| Compound | Space group | System | Theory | Remark | γ_surf [J/m²] |
|---|---|---|---|---|---|
| Sc2Au2Tl | P4/mbm | (111) slab | r2SCAN+rVV10 | - | 1.4 |
| Ba3MgO | Pm-3m | (110) slab | r2SCAN+rVV10 | - | 0.6 |
| Fe5Ni2ZnSb16 | P2/m | (001) surface | r2SCAN | - | 0.7 |
| ScRhGe | Pnma | (210) slab | r2SCAN | - | 1.7 |
| Cr2AlC MAX phase | P63/mmc | (20-21) surface, no spin | LDA | - | 2.6 |
| Ca2GaSbO6 | P21/c | (11-3) slab | r2SCAN | - | 1.4 |
| MnFeAl2 | Pmmm | (110) slab | r2SCAN | - | 1.8 |
| Tl24CdZn7Cl40 | I-4m2 | (101) slab | r2SCAN | - | 0.2 |
| Hf2Ni3Rh3 | Pmmm | (100) slab | r2SCAN | - | 2.5 |
| MoRh2 | Cmcm | (100) slab | r2SCAN | - | 2.8 |
| Li2CuCo2O6 | C2/m | (001) slab | r2SCAN | - | 0.7 |
| Ag2HgSiSe3S | Cm | (010) slab | r2SCAN | - | 0.3 |
| AlIr2O6 | P321 | (10-10) slab | r2SCAN | - | 1.9 |
| Fe8Ni | C2/m | (100) slab | r2SCAN | - | 2.6 |
| Fe4Al3Si | P-1 | (001) slab | r2SCAN | - | 1.7 |
| LaGeSe3 | P21/c | (100) slab | r2SCAN+rVV10 | - | 0.5 |
| LaNi4Si | Cmmm | (041) slab, spin-unpolarized | r2SCAN | - | 1.6 |
| V3Mn3Si2 | R32 | (10-14) slab, spin-unpolarized | r2SCAN | - | 3.0 |
| molybdenum borocarbide | Cmcm | (101) slab | r2SCAN | - | 1.9 |
| HfVAs | Pnma | (101) slab | r2SCAN | - | 2.0 |
| YPtAs | P63/mmc | (11-28) slab | r2SCAN+rVV10 | - | 1.4 |
| InAs2Te | P4/mmm | (100) slab | r2SCAN+rVV10 | perhaps lowered by a distortion | 0.2 |
| Mg2AgAl | Fm-3m | (111) surface | r2SCAN | - | 0.8 |
| orthorhombic ditungsten carbide | - | (102) slab | r2SCAN | - | 2.7 |